Simulation summary

formula  space group  method  static dielectric constant
Sr$_{2}$NH  R-3m, No. 166  r2SCANh  17.4